BEEF-vdW run on Pt9Pd2Sb (P4/mmm), neutral Pt vacancy (site 2 of 4), 24-atom cell, from the pure elements (remark: doubtful: it includes the strain energy of another functional's geometry) finished: defect formation energy = 0.61 eV
HISS run on In6GaAs2Sb5 (Cm) finished: calculated energy gap between occupied and unoccupied states = 0.000 eV
DFT (r2SCAN) run on FeRh2Pt (P4/mmm), neutral Fe-on-Pt antisite, 32-atom cell, from the pure elements finished: defect formation energy = 0.63 eV
HISS run on Ni2YLa2B2N3 (I4/mmm), (100) surface plane, thickness t = 3.6 Å (remark: doubtful) finished: D(E) averaged from about 0.2 eV below to about 0.2 eV above E_F = 0.359 states/eV per atom
AM05 run on CsHS (I4/m), (101) surface plane, thickness t = 6.0 Å finished: ionisation energy = 4.03 eV
HSE06+D3(BJ) run on CaSb2O4 (C2/m), sheet, 1 layer (remark: doubtful) finished: average electron effective mass = 0.46 m_e
DFT (r2SCAN) run on ScYO3 (Pnma), Cr dopant on a Sc site (Cr_Sc), substitution level 1/8 finished: substitutional energy = 3.44 eV
r2SCAN+D3(BJ) run on VWS4 (Pmma), sheet, 2-layer slab finished: work function Φ = 6.00 eV
DFT (PBEsol) run on AlCuPt2 (P4/mmm), Mn dopant on a Cu site (Mn_Cu), substitution level 1/8 finished: lattice constant a = 3.947 Å, unit-cell parameter c = 3.513 Å, mean distance between the dopant and its 12 nearest neighbours = 2.705 Å, change in average atomic volume = 0.540 %
DFT (r2SCAN) run on ZnNi4O5 (Immm), (001) surface plane, thickness t = 14.6 Å (remark: not the ground state) finished: surface energy = 1.98 J/m^2
DFT (r2SCAN) run on Ir3Mg2Sb (P-3m1), (10-10) surface plane, thickness t = 3.8 Å finished: work function Φ = 4.00 eV
DFT (PBEsol) run on BiHfSr2O6 (C2/m) finished: formation energy = -2.66 eV atom⁻¹